Calculated properties

amorphous InGaZnO₄ quenched at 270 K/ps, Zn atom (neighbours O at 1.92, 1.97, 1.97 and 1.97 Å; nearest metal Zn at 2.98 Å), defect-free, quenched sample 2 | LAK ΔSCF on r²SCAN geometries (remark: not checked against measurements; a learned potential made the glass) | Zn 2p core-level shift (CLS) from the mean Zn binding energy in the pristine film -0.50 eV
dried amorphous SiO2, with strained, exposed Si and 1.4 free OH per nm², full inhibitor layer of aniline (bound by aniline → C6H6N* + H*, opening a bond of the surface), 1.45 nm² cell, 1.4 molecules per nm² | r²SCAN+rVV10 (remark: one more molecule would fit; one patch of a glass that a learned potential made; sensitive to the site; the slab has a lower form) | mean d_N-Si at the adsorbate-surface interface 1.72 Å | mean charge of a molecule's largest adsorbed fragment from Bader analysis -0.76 e | supercell dipole moment change from the uninhibited surface, positive when the positive end points to the vacuum 0.21 e Å
4H-SiC, migration of the Ge_Si–V_Si pair, path: the lowest for long-range travel, charge 0 | PBEsol (remark: the pair may not be bound; not checked against measurements) | activation energy for migration 5.33 eV
elementary step SiH₂F* + * → SiH₂* + F* on Mo(111) | rev-vdW-DF2 | F-Si bond length in the transition state (breaking bond) 2.41 Å | abs(ν_imag) at the TS, rigid slab 147 1/cm | transition-state net Bader charge of the adsorbate -1.01 e | zero-point energy contribution to the forward activation barrier -0.05 eV
bare Si(100), with buckled dimers (p(2×2)), C atom (bonded to 2 C and O) of intact adsorbed acetylacetone (enol), coverage 0.85 per nm² | PBEsol ΔSCF on r²SCAN+rVV10 geometries (remark: at best metastable, as a reacted form is lower; less sure, as electrons probably drifted into a level that the hole pulls down) | C 1s core ionization energy (relative to the vacuum level of the surface with no adsorbate, calibrated using one experimental peak) 291.03 eV
Cu(dmap)2 adsorbed on Cu(111), dmap: 1-dimethylamino-2-propoxide | rev-vdW-DF2 | adsorption-induced change in zero-point energy -0.04 eV | q_Bader(ads) -0.37 e | ΔWF on adsorption, 1.41 nm² per adsorbate -1.31 eV | upper end of the adsorbate's harmonic vibrational spectrum 3042 1/cm
reaction Ru(EtCp)2* + O* → Ru(cyclo[C(CHCH3)CHCHCHCH])(EtCp)* + OH* on Ru(10-11) | r²SCAN+rVV10//rev-vdW-DF2 (remark: this method puts whole depositions too far uphill) | reaction energy with each species adsorbed separately -2.60 eV
amorphous Si₃N₄ surface with 4.3 NH₂ nm⁻² and 4.3 NH nm⁻², MoCl5 adsorbed on a full inhibitor layer of hexafluoroacetylacetone (enol) (bound by Hhfac + NH2* → C5HO2F6* + NH3; 1.7 per nm²), 1.16 nm² cell, gas at 10 Pa | transition-state theory on r²SCAN+rVV10 (remark: not checked against measurements; one patch of a glass that a learned potential made; the slab has a lower form; with estimated vibrations) | common logarithm of the fraction of sites occupied by the intact molecule at equilibrium at 400 °C, disregarding reactions -8.6
HfO2 in Pca21, C on O's site next to interstitial H, charge -3, at a 4-fold site of O, C1 symmetry, local vibrational mode: the 2nd highest of 4 | r²SCAN | harmonic wavenumber 1286 1/cm | harmonic wavenumber with deuterium substituted for the hydrogen atom of the defect 936 1/cm